DFT results

Experimentally, bulk Nb4FeSe8 (P63/mmc) has a band gap of 0 eV (metallic, no gap). We ran LDA on a free-standing 2D crystal of Nb<sub>4</sub>FeSe<sub>8</sub> (space group C2/m, No. 12) (2-layer stack) (remark: doubtful) and found that its calculated bandgap energy is 0.00 eV.